Computed values

non-crystalline Ga2O3, O atom (neighbours Ga at 1.82 Å (which has 4 O), Ga at 1.86 Å (5 O), Ga at 2.29 Å (5 O); 2.46 Å from the defect) at an O vacancy (charge +1; the missing O was bonded to 3 Ga; nearest metals Ga at 1.7 Å, Ga at 2.0 Å, Ga at 2.8 Å, Ga at 3.1 Å and Ga at 3.4 Å) / HSE06 on r²SCAN geometries (remark: not checked against measurements; a learned potential made the glass; it may ionize in a larger cell; this form is never the stable one in HSE06) / isotropic ¹⁷O hyperfine coupling: -75.0 MHz / principal ¹⁷O hyperfine value (smallest in size): -67.2 MHz / principal ¹⁷O hyperfine value (middle in size): -67.4 MHz / principal ¹⁷O hyperfine value (largest in size): -90.3 MHz
wurtzite GaN with Sc on 33.3% of the cation sites, (0001) film at -1% biaxial strain, one quasi-random Ga32Sc16N48 cell, lowest unconstrained path found for polarization reversal in 48 formula units / HSE06 on r²SCAN+rVV10 geometries (remark: not checked against measurements) / switching barrier: 82.2 meV per formula unit
reaction CH2FCHF2(g) + e⁻ → CH2FCHF⁺(g) + F(g) + 2e⁻, parent molecule: 1,1,2-trifluoroethane / ωB97M-V//ωB97X-D3(BJ) / thermochemical threshold energy at 0 K: 13.46 eV
H2O2 on the 2×1 Si(100) surface, each dimer half NH2- and half H-terminated, with the NH2 ends all on one side of the row, coverage 0.85 per nm², intact / rev-vdW-DF2//r²SCAN+rVV10 (remark: not checked against measurements; at best metastable, as a reacted form is lower in r2SCAN+rVV10) / adsorption energy (negative if bound): -0.62 eV
a single Mg adatom on bare TiN(111), ending in Ti / rev-vdW-DF2 (remark: the same calculation in r2SCAN+rVV10 missed its lab check on metal adatoms) / adsorption energy from the free atom (negative if bound): -1.869 eV
gas-phase oxidative addition Ru(CH3)Cp(CO) + NH3 → RuH(CH3)(NH2)Cp(CO) / ωB97X-D3(BJ) (remark: a species has a lower, rearranged form) / N-H distance (broken bond, in the product): 3.34 Å / N-H Mayer bond order (broken bond, in the product): 0.00 / Ru-N distance (new bond in the product): 2.07 Å / Ru-N Mayer bond order (new bond in the product): 0.88 / Ru-H distance (new bond in the product): 1.56 Å / Ru-H Mayer bond order (new bond in the product): 0.77
gas-phase reaction PH2(SiH3) → PH2 + SiH3 / a collision-limit estimate on r²SCAN-D4//PBE0-D3(BJ) (remark: not checked against measurements) / log10 of an upper bound on the high-pressure rate constant in s⁻¹ (200 °C): -13.1 / log10 of an upper bound on the high-pressure rate constant in s⁻¹ (300 °C): -7.7 / log10 of an upper bound on the high-pressure rate constant in s⁻¹ (400 °C): -4.0
gaseous BCl2(OMe), name: dichloro(methoxy)borane / ωB97X-D3(BJ) / zero-point energy: 1.362 eV / lowest harmonic wavenumber: 100 cm-1 / highest harmonic wavenumber: 3180 cm-1